DFT results

At the r2SCAN+rVV10 level, Sc4Bi3Te (space group Pmm2) shows a computed band gap of 0.00 eV. At the DFT (r2SCAN) level, double perovskite La2NaO6Ru shows a computed band gap of 1.44 eV. As measured, Ag2GeO3 (phase not stated) has a band gap of 1.8 eV. At the hybrid DFT (HSE06) level, Ag2GeO3 (space group P212121, #19) shows a computed band gap of 1.31 eV. At the DD-r2SCANH with spin-orbit coupling level, GaGeO3 (space group P-31m, #162) shows a computed band gap of 5.21 eV. At the hybrid DFT (HSE06) level, BiInO2 (space group P63/mmc, #194) shows a computed band gap of 0.00 eV. At the r2SCAN+rVV10 level, spinel MgTe4Y2 shows a computed band gap of 1.01 eV. According to DFT (r2SCAN), Ag2Au8In (space group C2/m, #12) has a computed band gap of 0.00 eV. According to hybrid DFT (HSE06), GeN3P (space group Cc, #9) has a computed band gap of 5.31 eV. According to DFT (r2SCAN), Cu2KSe2 (space group I4/mmm, #139) has a computed band gap of 0.00 eV. At the evGW0 level, SrAs2O6 (space group P-31m) shows a computed band gap of 6.96 eV. At the DD-RSH-CAM with spin-orbit coupling level, AgGaMgSe3 (space group Cc, #9) shows a computed band gap of 2.42 eV. According to DFT (r2SCAN), N3YZr2 (space group I4/mmm, #139) has a computed band gap of 0.00 eV. At the hybrid DFT (HSE06) level, CaSb2Te4 (space group R-3m, #166) shows a computed band gap of 0.87 eV. At the r2SCANh level, Li2O6TiV2 (space group C2/m, #12) shows a computed band gap of 1.91 eV. At the PBE0 level, GaLuO3 (space group P63cm, #185) shows a computed band gap of 5.33 eV. At the hybrid DFT (HSE06) level, Mg2P4PbSi (space group I-4, #82) shows a computed band gap of 1.55 eV.